With DFT (PBEsol), we obtain for a nanosheet of MoSe2 a length of lattice vector a of 3.267 Å, a mean nearest-neighbor separation of 2.515 Å, an out-of-plane distance between the outermost atoms of 3.329 Å and an average nearest-neighbor distance around Se (CN = 3) of 2.515 Å.
With DFT (PBEsol), we obtain for Ag3NbS4 (P-43m, #215) a mean electronic dielectric constant ε∞ of 5.299, a n∞ (orientational average) of 2.302 and a Δn (ne − no) of 0.000.
With DFT (PBEsol), we obtain for Co substituting for Ni (next to 4 Fe, 4 Ni and 4 Pd) in MnFe2Pd4Ni5 (Pmm2) (20% Co) a length of lattice vector a of 3.625 Å, a unit-cell parameter b of 3.659 Å, a cell parameter along the c axis of 11.11 Å, a mean distance between the dopant and its 12 nearest neighbours of 2.558 Å and a relative change in volume per atom of -0.021 %.
With DFT (PBEsol), we obtain for Sn substituting for Sb (site 4 of 5) in In2Ga4AsSb5 (Pm) (10% Sn) a N(E) within ~0.4 eV of EF of 0.124 states/eV per atom.
With vdW-DF-C09, we obtain for the (100) surface of ZrMoTe8 (P422) (19.4 Å film) a computed band gap Eg of 0.0 eV.
With DFT (PBEsol), we obtain for Li2TaNbO6 (Fm-3m) a mean electronic dielectric constant ε∞ of 5.726, a n∞ (orientational average) of 2.393 and a Δn (ne − no) of 0.000.
With DFT (PBEsol), we obtain for ordered Cd0.5Zn0.5S (R3m, #160) a length of lattice vector a of 3.941 Å, a cell parameter along the c axis of 19.56 Å, a ρ_calc of 4.581 g/cm³, a mean nearest-neighbor separation of 2.371 Å and a shortest nearest-neighbor distance of 2.310 Å.
Calculations on Cl substituting for Se in Zr2As3Se (P4mm) (1 in 4) with DFT (PBEsol) yield a ΔE_sub of 0.5 eV.
With SevenNet-l3i5 (machine-learned potential), we obtain for CrCS (Pmn21, #31) (remark: doubtful: it relaxed to a cell whose proportions differ from the given one's by over 8%) a ΔEf of 0.2 eV per atom.
With MACE-MPA-0 (machine-learned potential), we obtain for the In_Si defect (6-fold site) in gamma-Si3N4 (1 of 12 replaced) a ΔE_sub of 5.4 eV.
Calculations on the neutral O_i defect in Zr2CN (R-3m, #166) (supercell of 28 atoms) with DFT (r2SCAN) yield a N(E) within ~0.4 eV of EF of 0.198 states/eV per atom.
Calculations on the neutral V_Si defect (site 3 of 7) in Si7CGe6 (R3m, #160) (42-atom supercell, referenced to the pure elements) with DFT (PBEsol) yield a formation energy of 0.7 eV.